[r²SCAN] hafnium(IV) oxide (Pca21), complex formed by fluorine incorporated on the oxygen sublattice and lanthanum incorporated on the hafnium sublattice (F_O–La_Hf): metastable (-/0) charge transition level above the VBM = 4.76 eV, metastable (2-/-) charge transition level above the VBM = 4.61 eV
[HSE06] monoclinic zirconium(IV) oxide, complex formed by scandium incorporated on the zirconium sublattice and a fluorine interstitial defect (Sc_Zr–F_i) (remark: Sc_Zr–F_i can rearrange into a lower defect): metastable (2-/-) charge transition level above the VBM = 1.46 eV, metastable (2-/-) charge transition level below the CBM = 3.75 eV